With hybrid DFT (HSE06), we obtain for tetragonal Ba₂F₆Zn (space group I4/mmm, #139) a net magnetization of 0.00 μB per atom.

When BiFeO3 (perovskite) is measured, the saturation moment per atom is 0.01 μB (in a saturating field, 5 K, weak ferromagnetism of canted antiferromagnet, epitaxial film, SQUID magnetometry). With DFT (r2SCAN), we obtain for beta-BFO (space group Pnma, #62) a net magnetization of 0.00 μB per atom.

With r2SCAN+rVV10, we obtain for rhombohedral Ag₃SbTe₃ (space group R3̄, #148) a net magnetization of 0.00 μB per atom.

Calculations on orthorhombic Ni₃Se₈Ta₂ (space group Pbam, #55) with r2SCAN+rVV10 yield a net magnetization of 0.00 μB per atom.